vdW-DF-cx run on Zn4AsPN6 (Cm) (remark: doubtful: it includes the strain energy of another functional's geometry) finished: enthalpy of formation = -0.2 eV per atom
PET-MAD-S 1.6 (machine-learned potential) run on W2AlC (P63/mmc), -0.75% biaxial strain in the (10-10) plane finished: V/N = 13 Å³/atom
DFT-PBEsol run on Ti3MoNi2 (P4/mmm) finished: D(E) averaged from about 0.4 eV below to about 0.4 eV above EF = 1.074 states/eV per atom, Γ-point frequency of the computational cell's topmost phonon branch = 299.9 cm⁻¹
MACE-MPA-0 (machine-learned potential) run on V4Ta2C3N3 (P3m1) finished: Hill-averaged shear modulus GH = 111.5 GPa, Young's modulus E in the Hill approximation = 289.4 GPa, second-order elastic constant C11 = 476.8 GPa, second-order elastic constant C12 = 150.9 GPa, second-order elastic constant C13 = 139.5 GPa, second-order elastic constant C33 = 360.5 GPa
DFT-PBEsol run on CdScAsSe (R3m) (remark: doubtful: it relaxed to a cell whose proportions differ from the given one's by over 8%) finished: static εr = 12
hybrid DFT (HSE06) run on HfTaCN (Pmma), on the lattice of HfZrCN finished: calculated electronic band gap = 0.0 eV
DFT (r2SCAN) run on RhSr2 (Fm-3m) (remark: doubtful: the average over energy may be far from the value at the Fermi level itself, and can even change the other way) finished: D(E) averaged from about 0.2 eV below to about 0.2 eV above EF = 0.948 states/eV per atom
hybrid DFT (HSE06) run on MgYIr4 (F-43m) finished: V/N = 17 Å³/atom
M06-SX run on GaAgPdPt (P4mm) finished: calculated electronic band gap = 0.0 eV
PET-OMat-S (machine-learned potential) run on rhombohedral Bi (R-3m), +3% uniaxial strain along [1-100] (remark: doubtful: it relaxed to a cell whose proportions differ from the given one's by over 8%) finished: lowest Γ-point phonon frequency excluding acoustic modes (imaginary reported as negative) = 69.78 cm⁻¹
hybrid DFT (HSE06) run on Zn2Pt (I4/mmm) (remark: doubtful: it includes the strain energy of another functional's geometry) finished: enthalpy of formation = -0.4 eV per atom
HSE12s run on Pt2YLaB2N2 (P4mm) finished: D(E) averaged from about 0.2 eV below to about 0.2 eV above EF = 0.211 states/eV per atom
DFT (r2SCAN) run on GaZnCuIr (I-4m2) finished: lowest Γ-point phonon frequency excluding acoustic modes (imaginary reported as negative) = 88.04 cm⁻¹
HISS run on AlEuSr2 (P4mm) finished: second-order elastic constant C13 = 11.46 GPa, second-order elastic constant C33 = 25.02 GPa, second-order elastic constant C44 = 14.84 GPa, largest local spin magnetic moment μ_spin = 7.063 μ_B, ν (Hill average) = 0.192, polycrystalline longitudinal sound velocity = 3.189 km s⁻¹
optB88-vdW run on Mg3HgO4 (P-4m2) finished: lowest Γ-point phonon frequency excluding acoustic modes (imaginary reported as negative) = 32.23 cm⁻¹
PET-OMat-S (machine-learned potential) run on Au2SrP (I-4m2) finished: lowest Γ-point phonon frequency excluding acoustic modes (imaginary reported as negative) = 59.53 cm⁻¹